Computed values

Calculations on the P-vacancy pair (P_Si–V_Si) in 4H-SiC (4H polytype, charge 0, spin 3/2, on the hexagonal site of Si and the quasi-cubic site of Si, about Cs symmetry, nucleus: Si with 4 C at 1.83 to 1.91 Å, 1.83 Å from the atom with the most spin) with DD-PBE0 on HSE06 geometries yield a local spin population from Voronoi analysis of 0.011 electrons. With DD-PBE0 on HSE06 geometries, we obtain for the Au-F pair (Au_Si–F_i) in Si (charge 0, spin 1, about Cs symmetry, nucleus: Si with 4 Si at 2.35 to 2.37 Å, 3.83 Å from the atom with the most spin, mean of 2 alike) (remark: the ground state is unsure) a local spin population from Voronoi analysis of 0.010 electrons. Calculations on the Al-B pair (Al_Si–B_Si) in quartz (SiO2) [P3_221, #154] (charge -1, spin 1/2, about C1 symmetry, nucleus: Si with 4 O at 1.59 to 1.63 Å, 3.24 Å from the atom with the most spin) with DD-PBE0 on HSE06 geometries (remark: HSE06, which gave the structure, may spread the hole too far) yield a local spin population from Voronoi analysis of -0.001 electrons. Calculations on the vacancy-H pair (V_O–H_i) in Si2N2O [Cmc2_1, #36] (charge -2, spin 1/2, about C1 symmetry, nucleus: Si with 1 O at 1.65 Å and 3 N at 1.69 to 1.76 Å, 3.4 Å from the atom with the most spin) with r²SCAN on HSE06 geometries yield a local spin population from Voronoi analysis of 0.008 electrons. With DD-PBE0 on HSE06 geometries, we obtain for an indium–oxygen divacancy (V_In–V_O) in c-In2O3 (charge 0, spin 1/2, on the In site with 6 O at a mean 2.19 Å, about C1 symmetry, nucleus: In with 6 O at 2.13 to 2.25 Å, 2.25 Å from the atom with the most spin) (remark: this charge is never the stable one) a local spin population from Voronoi analysis of -0.006 electrons. Calculations on an oxygen divacancy (V_O–V_O) in monoclinic ZrO2 [P2_1/c, #14] (charge +1, spin 1/2, on the O site with 4 Zr at a mean 2.21 Å and the O site with 3 Zr at a mean 2.09 Å, about C1 symmetry, nucleus: Zr with 7 O at 2.06 to 2.27 Å, 3.41 Å from the atom with the most spin) with r²SCAN on HSE06 geometries yield a local spin population from Voronoi analysis of 0.005 electrons. Calculations on an oxygen divacancy (V_O–V_O) in ordered Hf0.5Zr0.5O2 [Pc, #7] (polar orthorhombic phase, Hf and Zr in alternate (001) planes, charge +1, spin 1/2, on the O site with 1 Hf and 2 Zr at a mean 2.11 Å and the O site with 2 Hf and 2 Zr at a mean 2.19 Å, about C1 symmetry, nucleus: Hf with 6 O at 2.03 to 2.24 Å, 3.91 Å from the atom with the most spin) with DD-PBE0 on HSE06 geometries yield a local spin population from Voronoi analysis of 0.178 electrons. Calculations on the N-vacancy pair (N_O–V_O) in zircon-type HfSiO4 (charge +2, spin 1/2, about Cs symmetry, nucleus: Si with 3 O at 1.63 Å and 1 N at 1.77 Å, 1.77 Å from the atom with the most spin) with DD-PBE0 on HSE06 geometries yield a local spin population from Voronoi analysis of 0.013 electrons. With PBEsol on HSE06 geometries, we obtain for an interstitial Fe atom (Fe_i) in alpha-Al2O3 (charge 0, spin 1, about S6 symmetry, nucleus: Fe with 2 Al at 2.13 Å and 6 O at 2.13 Å, part of the defect and with the most spin) a local spin population from Voronoi analysis of 1.881 electrons. Calculations on an As monovacancy (V_As) in GaAs (charge 0, spin 1/2, about Cs symmetry, nucleus: As with 4 Ga at 2.45 to 2.46 Å, 6.28 Å from the atom with the most spin, mean of 2 alike) with r²SCAN on HSE06 geometries (remark: this charge is never the stable one) yield a local spin population from Voronoi analysis of 0.018 electrons. Calculations on an oxygen–tin divacancy (V_O–V_Sn) in rutile SnO2 [P4_2/mnm, #136] (charge -1, spin 1/2, about C1 symmetry, nucleus: Sn with 6 O at 2.02 to 2.08 Å, 3.93 Å from the atom with the most spin) with HSE06 yield a local spin population from Voronoi analysis of 0.000 electrons. Calculations on the H-H pair (H_i–H_i) in β-Si3N4 (charge -1, spin 1/2, about Cs symmetry, nucleus: Si with 4 N at 1.71 to 1.74 Å, 5.58 Å from the atom with the most spin) with DD-PBE0 on HSE06 geometries (remark: this charge is never the stable one) yield a local spin population from Voronoi analysis of 0.003 electrons.